r²SCAN run on SrCaPdGa intermetallic (space group Amm2) finished: avg. Bader charge (Sr) = 1.29 e, avg. Bader charge (Ca) = 1.32 e, avg. Bader charge (Pd) = -1.59 e, avg. Bader charge (Ga) = -1.02 e
r²SCAN run on RbCoC4O4 (space group C2/c) finished: avg. Bader charge (Rb) = 0.91 e, avg. Bader charge (Co) = 0.58 e, avg. Bader charge (C) = 0.88 e, avg. Bader charge (O) = -1.25 e
r2SCAN+U run on cesium protactinium uranium oxide (Cs4PaU3O12) (space group Im-3m) finished: avg. Bader charge (Cs) = 0.82 e, avg. Bader charge (Pa) = 2.95 e, avg. Bader charge (U) = 2.83 e, avg. Bader charge (O) = -1.23 e
r2SCAN+U+rVV10 run on Fe2TcCl8 (space group C2/m) finished: avg. Bader charge (Fe) = 1.33 e, avg. Bader charge (Tc) = 1.68 e, avg. Bader charge (Cl) = -0.54 e
r²SCAN run on Nb6VRh intermetallic (space group I4/mmm) finished: avg. Bader charge (Nb) = 0.21 e, avg. Bader charge (V) = 0.32 e, avg. Bader charge (Rh) = -1.58 e
r²SCAN run on SrTi(PO4)2 (space group C2/m) finished: avg. Bader charge (Sr) = 1.73 e, avg. Bader charge (Ti) = 2.45 e, avg. Bader charge (P) = 3.89 e, avg. Bader charge (O) = -1.50 e
r²SCAN run on Fe14RhIr intermetallic (space group P4/mmm) finished: avg. Bader charge (Fe) = 0.15 e, avg. Bader charge (Rh) = -0.86 e, avg. Bader charge (Ir) = -1.25 e
r²SCAN run on Y2Ru2B2C (space group C2/m) finished: avg. Bader charge (Y) = 1.78 e, avg. Bader charge (Ru) = -0.40 e, avg. Bader charge (B) = -0.69 e, avg. Bader charge (C) = -1.36 e